Relaxed structures from a DFT study of B on Si's site next to Si on Hf's site in HfSiO4 (I41/amd)

They can include metastable forms, forms that only their symmetry keeps from distorting, and reference structures, such as a clean host or a free molecule. Many lattices were held, and may come from another functional. Learned potentials proposed many of the starting structures, and made any amorphous part.

A supercell with the defect (1 B, 15 Hf, 64 O and 16 Si atoms, charge -1), relaxed in r2SCAN:
96
Lattice="-6.5812 -6.5812 -5.9708 -6.5812 6.5812 5.9708 -6.5812 6.5812 -5.9708" pbc="T T T"
O -13.188 0.43 -10.779
Si -13.164 1.646 -9.705
O -14.353 1.646 -8.61
O -11.937 1.646 -8.632
Hf -9.87 1.646 -8.201
O -9.868 -0.62 -7.812
O -16.449 3.734 -7.812
O -9.868 3.91 -7.812
O -9.953 -3.176 -7.699
O -13.148 3.729 -7.125
Si -9.884 -1.831 -6.724
Hf -13.175 1.646 -6.706
Si -16.451 4.961 -6.742
Si -9.883 5.122 -6.723
O -11.054 1.645 -6.323
O -8.632 1.646 -6.3
O -17.676 5.009 -5.676
O -15.228 5.001 -5.674
O -11.09 -1.72 -5.632
O -8.66 -1.734 -5.649
O -11.09 5.011 -5.632
O -8.66 5.024 -5.649
Hf -6.576 -1.648 -5.217
Si -9.847 1.645 -5.225
Hf -13.168 4.927 -5.214
Hf -6.576 4.939 -5.217
O -6.607 -3.72 -4.808
O -13.174 0.438 -4.796
O -13.174 2.853 -4.796
O -13.23 7.007 -4.778
O -6.444 0.438 -4.745
O -6.444 2.853 -4.745
O -9.843 0.419 -4.163
O -9.843 2.872 -4.162
O -9.862 7.085 -4.161
O -16.464 7.017 -4.121
Hf -9.87 -1.714 -3.758
Hf -16.457 4.874 -3.789
Hf -9.87 5.005 -3.758
Si -13.211 1.645 -3.684
Si -13.193 8.227 -3.707
Si -6.37 1.646 -3.639
O -7.787 -1.639 -3.317
O -5.361 -1.637 -3.316
O -14.389 4.901 -3.311
O -7.788 4.93 -3.316
O -5.361 4.928 -3.316
O -11.957 4.955 -3.31
O -11.933 1.646 -2.663
O -14.376 1.645 -2.566
O -7.647 1.645 -2.617
O -14.398 8.227 -2.625
O -11.974 8.227 -2.646
O -5.157 1.646 -2.472
Hf -9.868 1.646 -2.265
Hf -9.865 8.227 -2.282
Si -6.573 -1.636 -2.234
Si -13.175 4.936 -2.231
Si -6.573 4.927 -2.234
O -9.861 -0.422 -1.861
O -9.862 3.713 -1.86
O -9.868 6.138 -1.841
O -3.372 -0.116 -1.728
Si -3.567 1.645 -1.454
O -13.168 3.728 -1.151
O -6.567 6.143 -1.154
O -6.561 -0.425 -1.147
O -6.561 3.717 -1.147
O -13.184 6.151 -1.142
O -13.184 10.302 -1.142
Hf -13.258 1.646 -0.759
Si -9.87 4.912 -0.771
Hf -6.614 1.646 -0.67
Hf -13.111 8.227 -0.712
O -11.061 8.227 -0.385
O -8.636 8.227 -0.368
O -11.122 1.646 -0.334
O -8.693 1.646 -0.333
O -2.28 1.645 -0.224
O -4.529 1.645 -0.073
O -11.095 4.864 0.295
O -8.647 4.873 0.297
Si -9.852 8.227 0.732
Si -9.916 1.646 0.755
Hf -6.587 4.946 0.756
B -3.297 1.645 0.92
O -6.649 2.865 1.193
O -9.876 6.914 1.631
O -9.876 9.542 1.63
O -3.281 2.787 1.809
O -9.882 2.857 1.85
Hf -9.876 5 2.182
O -5.376 4.918 2.661
O -7.807 4.971 2.66
Si -6.594 4.937 3.74
O -6.586 6.145 4.82

A supercell with the defect (1 B, 15 Hf, 64 O and 16 Si atoms, charge -1), relaxed in HSE06:
96
Lattice="-6.5812 -6.5812 -5.9708 -6.5812 6.5812 5.9708 -6.5812 6.5812 -5.9708" pbc="T T T"
O -13.185 0.431 -10.782
Si -13.162 1.644 -9.706
O -14.349 1.644 -8.609
O -11.937 1.644 -8.632
Hf -9.87 1.644 -8.205
O -9.869 -0.64 -7.818
O -16.449 3.736 -7.815
O -9.869 3.928 -7.819
O -9.96 -3.191 -7.686
O -13.146 3.731 -7.124
Si -9.885 -1.841 -6.721
Hf -13.175 1.644 -6.708
Si -16.451 4.959 -6.744
Si -9.885 5.13 -6.722
O -11.049 1.644 -6.33
O -8.634 1.645 -6.306
O -17.673 5.006 -5.676
O -15.231 4.997 -5.674
O -11.088 -1.723 -5.627
O -8.663 -1.741 -5.646
O -11.087 5.01 -5.628
O -8.663 5.028 -5.647
Hf -6.576 -1.651 -5.217
Si -9.846 1.644 -5.228
Hf -13.168 4.925 -5.215
Hf -6.576 4.939 -5.217
O -6.604 -3.725 -4.811
O -13.167 0.438 -4.8
O -13.167 2.849 -4.8
O -13.233 7.008 -4.779
O -6.442 0.44 -4.744
O -6.442 2.849 -4.744
O -9.84 0.421 -4.163
O -9.84 2.868 -4.163
O -9.866 7.087 -4.153
O -16.464 7.017 -4.119
Hf -9.87 -1.718 -3.758
Hf -16.457 4.868 -3.797
Hf -9.87 5.005 -3.758
Si -13.196 1.643 -3.687
Si -13.195 8.225 -3.707
Si -6.369 1.644 -3.635
O -7.785 -1.641 -3.319
O -5.364 -1.636 -3.32
O -14.386 4.898 -3.315
O -7.784 4.93 -3.319
O -5.364 4.925 -3.32
O -11.96 4.954 -3.312
O -11.921 1.643 -2.666
O -14.351 1.643 -2.564
O -7.643 1.644 -2.613
O -14.399 8.224 -2.625
O -11.98 8.225 -2.642
O -5.165 1.644 -2.458
Hf -9.867 1.644 -2.267
Hf -9.865 8.225 -2.285
Si -6.572 -1.637 -2.234
Si -13.176 4.934 -2.232
Si -6.572 4.925 -2.235
O -9.861 -0.426 -1.863
O -9.86 3.713 -1.863
O -9.868 6.133 -1.844
O -3.379 -0.102 -1.715
Si -3.579 1.645 -1.43
O -13.166 3.729 -1.15
O -6.565 6.139 -1.154
O -6.563 -0.43 -1.145
O -6.563 3.718 -1.145
O -13.186 6.147 -1.139
O -13.186 10.304 -1.139
Hf -13.252 1.644 -0.763
Si -9.87 4.909 -0.773
Hf -6.62 1.644 -0.668
Hf -13.108 8.225 -0.711
O -11.059 8.226 -0.389
O -8.636 8.226 -0.372
O -11.117 1.644 -0.336
O -8.695 1.643 -0.334
O -2.292 1.644 -0.214
O -4.535 1.644 -0.055
O -11.092 4.862 0.295
O -8.65 4.871 0.297
Si -9.85 8.225 0.729
Si -9.916 1.644 0.755
Hf -6.587 4.944 0.756
B -3.304 1.644 0.924
O -6.652 2.861 1.192
O -9.875 6.91 1.624
O -9.874 9.54 1.625
O -3.285 2.782 1.818
O -9.883 2.852 1.852
Hf -9.876 5.001 2.174
O -5.38 4.915 2.659
O -7.806 4.972 2.656
Si -6.596 4.935 3.739
O -6.585 6.14 4.821

A supercell with the defect (1 B, 15 Hf, 64 O and 16 Si atoms, charge -1), relaxed in PBEsol:
96
Lattice="-6.5812 -6.5812 -5.9708 -6.5812 6.5812 5.9708 -6.5812 6.5812 -5.9708" pbc="T T T"
O -13.18 0.427 -10.787
Si -13.159 1.644 -9.702
O -14.356 1.644 -8.602
O -11.934 1.644 -8.617
Hf -9.871 1.644 -8.196
O -9.87 -0.6 -7.819
O -16.451 3.728 -7.823
O -9.87 3.888 -7.82
O -9.937 -3.157 -7.722
O -13.15 3.724 -7.113
Si -9.882 -1.819 -6.726
Hf -13.181 1.644 -6.702
Si -16.452 4.957 -6.743
Si -9.881 5.106 -6.726
O -11.067 1.644 -6.324
O -8.637 1.644 -6.304
O -17.679 5.008 -5.667
O -15.226 5 -5.666
O -11.092 -1.713 -5.626
O -8.657 -1.723 -5.64
O -11.092 5.001 -5.627
O -8.657 5.011 -5.64
Hf -6.576 -1.647 -5.217
Si -9.857 1.644 -5.221
Hf -13.169 4.925 -5.214
Hf -6.576 4.935 -5.217
O -6.599 -3.72 -4.816
O -13.199 0.434 -4.796
O -6.444 0.434 -4.757
O -13.199 2.853 -4.796
O -6.444 2.853 -4.757
O -13.221 7.004 -4.791
O -9.864 7.082 -4.164
O -9.853 0.416 -4.147
O -9.854 2.872 -4.147
O -16.461 7.012 -4.115
Hf -9.871 -1.719 -3.759
Hf -16.457 4.875 -3.788
Hf -9.871 5.007 -3.76
Si -13.252 1.643 -3.674
Si -13.191 8.225 -3.709
Si -6.365 1.644 -3.64
O -7.791 -1.641 -3.325
O -5.359 -1.643 -3.325
O -14.392 4.908 -3.32
O -7.79 4.929 -3.326
O -5.359 4.931 -3.325
O -11.955 4.952 -3.321
O -11.969 1.643 -2.642
O -7.646 1.644 -2.61
O -14.399 8.225 -2.615
O -11.971 8.225 -2.637
O -14.432 1.643 -2.545
O -5.146 1.643 -2.471
Hf -9.875 1.644 -2.264
Hf -9.866 8.225 -2.288
Si -6.573 -1.639 -2.233
Si -13.175 4.935 -2.231
Si -6.573 4.927 -2.233
O -9.865 -0.423 -1.871
O -9.864 3.711 -1.871
O -9.869 6.141 -1.852
O -3.355 -0.136 -1.752
Si -3.512 1.644 -1.486
O -6.556 -0.426 -1.139
O -13.173 3.723 -1.142
O -6.556 3.713 -1.139
O -6.569 6.145 -1.143
O -13.183 6.152 -1.132
O -13.183 10.298 -1.133
Si -9.871 4.912 -0.772
Hf -13.254 1.644 -0.746
Hf -6.594 1.644 -0.675
Hf -13.115 8.225 -0.712
O -11.069 8.226 -0.396
O -8.641 8.226 -0.382
O -11.117 1.644 -0.349
O -8.683 1.644 -0.349
O -2.257 1.644 -0.22
O -4.502 1.643 -0.094
O -11.098 4.861 0.303
O -8.645 4.868 0.305
Si -9.857 8.226 0.728
Si -9.907 1.644 0.751
Hf -6.588 4.944 0.756
B -3.301 1.644 0.907
O -6.64 2.865 1.18
O -9.878 6.907 1.634
O -9.877 9.544 1.635
O -3.284 2.787 1.807
O -9.88 2.857 1.856
Hf -9.876 4.994 2.183
O -5.375 4.918 2.65
O -7.811 4.962 2.651
Si -6.595 4.935 3.74
O -6.591 6.146 4.829

A supercell with the defect (1 B, 15 Hf, 64 O and 16 Si atoms, charge -1), relaxed in RPBE:
96
Lattice="-6.5812 -6.5812 -5.9708 -6.5812 6.5812 5.9708 -6.5812 6.5812 -5.9708" pbc="T T T"
O -13.184 0.423 -10.777
Si -13.159 1.644 -9.702
O -14.359 1.644 -8.61
O -11.93 1.644 -8.627
Hf -9.871 1.644 -8.196
O -9.87 -0.589 -7.808
O -16.45 3.725 -7.813
O -9.869 3.877 -7.808
O -9.93 -3.155 -7.723
O -13.15 3.72 -7.122
Si -9.88 -1.816 -6.729
Hf -13.181 1.644 -6.699
Si -16.452 4.957 -6.743
Si -9.88 5.104 -6.73
O -11.072 1.644 -6.312
O -8.632 1.644 -6.292
O -8.653 -1.722 -5.652
O -17.682 5.006 -5.677
O -15.222 5.001 -5.676
O -8.653 5.01 -5.652
O -11.094 -1.711 -5.639
O -11.094 4.999 -5.639
Hf -6.576 -1.646 -5.216
Si -9.857 1.644 -5.22
Hf -13.168 4.923 -5.214
Hf -6.575 4.933 -5.216
O -6.603 -3.717 -4.807
O -13.207 0.431 -4.783
O -13.206 2.857 -4.783
O -13.219 7.001 -4.782
O -6.442 0.431 -4.746
O -6.442 2.857 -4.745
O -9.854 0.412 -4.156
O -9.854 2.876 -4.156
O -9.863 7.079 -4.175
O -16.461 7.008 -4.125
Hf -9.871 -1.719 -3.761
Hf -16.456 4.874 -3.784
Hf -9.87 5.008 -3.761
Si -13.27 1.644 -3.67
Si -13.191 8.225 -3.709
Si -6.361 1.643 -3.638
O -7.795 -1.638 -3.315
O -5.355 -1.648 -3.314
O -14.394 4.91 -3.309
O -7.794 4.926 -3.315
O -5.354 4.935 -3.314
O -11.951 4.951 -3.311
O -11.981 1.643 -2.65
O -14.464 1.643 -2.557
O -7.65 1.644 -2.621
O -14.402 8.225 -2.624
O -11.967 8.225 -2.647
O -5.131 1.643 -2.488
Hf -9.879 1.644 -2.265
Hf -9.866 8.225 -2.288
Si -6.573 -1.64 -2.233
Si -13.174 4.935 -2.231
Si -6.573 4.927 -2.233
O -9.866 -0.419 -1.861
O -9.866 3.707 -1.862
O -3.348 -0.139 -1.752
O -9.868 6.145 -1.842
Si -3.501 1.644 -1.494
O -6.554 -0.421 -1.15
O -13.173 3.719 -1.153
O -6.553 3.709 -1.151
O -6.568 6.149 -1.152
O -13.183 6.155 -1.142
O -13.183 10.295 -1.142
Si -9.871 4.911 -0.772
Hf -13.261 1.644 -0.747
Hf -6.592 1.644 -0.678
Hf -13.115 8.225 -0.71
O -11.07 8.226 -0.384
O -8.639 8.226 -0.37
O -11.124 1.644 -0.34
O -8.681 1.644 -0.341
O -2.251 1.644 -0.22
O -4.498 1.644 -0.101
O -11.101 4.862 0.294
O -8.641 4.868 0.295
Si -9.857 8.225 0.734
Si -9.908 1.644 0.75
Hf -6.587 4.946 0.757
B -3.3 1.644 0.901
O -6.638 2.868 1.189
O -9.874 6.911 1.639
O -9.874 9.54 1.64
O -3.283 2.79 1.796
O -9.88 2.861 1.846
Hf -9.875 4.996 2.187
O -5.37 4.918 2.66
O -7.814 4.96 2.663
Si -6.593 4.934 3.74
O -6.592 6.15 4.818
